DFT results

## hexagonal ScRuB (#189)
DFT-PBEsol results
cell length a: 6.409 Å
c-axis length: 3.175 Å
volumetric mass density: 6.916 g/cm³
average distance from each atom to its closest neighbor: 2.391 Å

## Lu2Sc2Si3 (P-6m2), at 8 GPa
DFT-PBEsol results
DOS within ~0.2 eV of E_F: 0.606 states/eV per atom

## BeMg3Hg3Te7 (R3m)
SevenNet-0 (machine-learned potential) results
C44: 9.70 GPa

## TaMoCN (P3m1)
PET-OMAD-S (machine-learned potential) results
cell volume per atom: 10.5 Å³/atom

## stannite CCdTS (#121), +2.4% biaxial strain in the (001) plane
SevenNet-l3i5 (machine-learned potential) results
strain energy per atom: 4.606 meV/atom
mean in-plane stress (negative in compression): 1.395 GPa

## orthorhombic SnPbGe2 (#25), -1.6% biaxial strain in the (100) plane
PET-OMAD-S (machine-learned potential) results
strain energy per atom: 3.033 meV/atom
mean in-plane stress (negative in compression): -1.065 GPa

## tetragonal SbAl2PAs2 (#119), at 2 GPa
PBE+D3 results
cell volume per atom: 24.6 Å³/atom

## orthorhombic LiSr2Mn3O6 (#69)
DFT (r2SCAN) results
largest local spin magnetic moment μ_spin: 3.210 μB